1. monoclinic C₄H₁₀N₂S (space group No. 14): r2SCAN+rVV10 electron effective mass 5.20 mₑ
2. La4Bi2O9 (space group P1): DFT-r2SCAN electron effective mass 1.60 mₑ
3. LaGd3V4O16 (space group C222): DFT-r2SCAN electron effective mass 1.30 mₑ
4. tetragonal Rb₂TeI₂Br₄ (space group No. 87): r2SCAN+rVV10 electron effective mass 0.52 mₑ
5. monoclinic Ag₂HgTcF₈ (space group No. 10): DFT-r2SCAN electron effective mass 0.69 mₑ
6. C22H28Cd3N2O14P2 (space group P-1): r2SCAN+rVV10 electron effective mass 15.00 mₑ
7. dittmarite-type KMnPO₄·H₂O: r2SCAN+U electron effective mass 0.48 mₑ
8. rhombohedral Ba₃Mn₂O₈ (space group No. 166): r2SCAN+U electron effective mass 3.00 mₑ
9. Fr2BiCuCl6 (space group Fm-3m): r2SCAN+rVV10 electron effective mass 0.40 mₑ
10. 1T-TiS₂ (space group No. 164): r2SCAN+rVV10 electron effective mass 0.65 mₑ; vs experiment: electron mass = 1.5 m_e (C6, single crystal, 9e+20 carriers per cm³, 298 K, n-type, Ti-rich)
11. orthorhombic LiMnPaSe₄ (space group No. 74): r2SCAN+rVV10 electron effective mass 8.20 mₑ
12. Ge(SO4)2 (space group R3): DFT-r2SCAN electron effective mass 0.67 mₑ
13. SeOF2 (space group P21): r2SCAN+rVV10 electron effective mass 3.70 mₑ
14. monoclinic C₉H₁₄ClN₃O₃ (space group No. 4): r2SCAN+rVV10 electron effective mass 7.90 mₑ
15. trigonal AgAlS₂ (space group No. 156): DFT-r2SCAN electron effective mass 0.27 mₑ
16. monoclinic CuAlBr₂Cl₂ (space group No. 5): r2SCAN+rVV10 electron effective mass 0.39 mₑ
17. tetragonal Rb₂VF₄ (space group No. 139): r2SCAN+U electron effective mass 0.53 mₑ
18. rhombohedral Rb₄Dy₃NpS₈ (space group No. 166): r2SCAN+rVV10 electron effective mass 0.54 mₑ
19. rhombohedral Sr₃YCrO₆ (space group No. 167): r2SCAN+U electron effective mass 2.30 mₑ
20. BaV10O15 (space group Cmce): r2SCAN+U electron effective mass 22.00 mₑ
21. monoclinic C₁₃H₁₀BF₂N₃ (space group No. 9): r2SCAN+rVV10 electron effective mass 3.70 mₑ
22. tetragonal FeSc(AsO₄)₂ (space group No. 119): r2SCAN+U electron effective mass 17.00 mₑ
23. tetragonal Na₄PoS (space group No. 141): r2SCAN+rVV10 electron effective mass 0.23 mₑ
24. orthorhombic GeAsS (space group No. 52): r2SCAN+rVV10 electron effective mass 0.52 mₑ
25. triclinic MgAl₂B₂₈ (space group No. 1): DFT-r2SCAN electron effective mass 0.89 mₑ
26. tetragonal Zr(IO₃)₄ (space group No. 85): r2SCAN+rVV10 electron effective mass 1.20 mₑ
27. monoclinic Sr₂SnBiP (space group No. 11): r2SCAN+rVV10 electron effective mass 0.16 mₑ
28. monoclinic Cs₂Cu₂NpSe₄ (space group No. 12): r2SCAN+rVV10 electron effective mass 7.60 mₑ
29. Ag6MgS4 (space group P42/nmc): DFT-r2SCAN electron effective mass 0.27 mₑ
30. tetragonal Sr₃Ti₂O₅F₄ (space group No. 139): DFT-r2SCAN electron effective mass 0.65 mₑ
31. NaTl2IrCl6 (space group Fm-3m): r2SCAN+rVV10 electron effective mass 0.70 mₑ
32. monoclinic CaCuAs₂O₇ (space group No. 14): DFT-r2SCAN electron effective mass 26.00 mₑ